| Compound | Space group | Functional | Calculated smallest direct gap [eV] |
|---|---|---|---|
| trigonal Mg2BaP2 | P-3m1, No. 164 | HSE06@PBE | 2.528 |
| rhombohedral Al2GaIn2P5 | R3m, No. 160 | HSE06 | 1.995 |
| BaMgS2 | R-3m | r²SCAN+D3(BJ) | 3.102 |
| tetragonal LiNaI6O16 | P-4, No. 81 | HSE06@PBE | 4.354 |